{"compound": "Te-for-Si substitution at the C49-TiSi2(021)//Si(110) interface", "system": "sheet concentration of 1.19×10¹⁴ atoms/cm²", "method": "hybrid DFT (HSE06)", "remark": "an idealized interface; the same calculation in r2SCAN failed its lab check", "electron barrier [eV]": 0.27, "hole barrier [eV]": 0.88}
{"compound": "GaAs0.125P0.875/AlP on Al0.625Ga0.375P(001)", "method": "HSE06 + SOC", "electron barrier from the first layer into the second [eV]": -0.605, "hole barrier from the first layer into the second [eV]": 0.706, "computed first layer's gap [eV]": 2.133, "computed second layer's gap [eV]": 2.234}
{"compound": "amorphous Sr0.7Hf0.3O1.3 on monolayer MoS2", "method": "dielectric-dependent PBE0", "remark": "a learned potential made the glass; this method failed its lab check", "computed insulator gap [eV]": 5.322}
{"compound": "Ga_Ge substitutional impurity at the NiGe(212)∥Ge(001) interface", "system": "sheet concentration of 1.55×10¹⁴ atoms/cm²", "method": "DFT (r2SCAN)", "remark": "the contact is strongly strained; an idealized interface; this method failed its lab check", "energy relative to the main interface site (in place of Ge, in the interior of Ge) [eV]": 0.53, "energy relative to the main interface site (in place of Ge, in the seventh atomic layer of Ge) [eV]": 0.51, "energy relative to the main interface site (in place of Ge, in the third atomic layer of Ge) [eV]": 0.25, "energy relative to the main interface site (in place of Ge, in the second atomic layer of Ge) [eV]": 0.08, "energy relative to the main interface site (in place of Ge, in the first atomic layer of Ge) [eV]": 0.17, "energy relative to the main interface site (in place of Ge, in the second atomic layer of NiGe) [eV]": 0.00}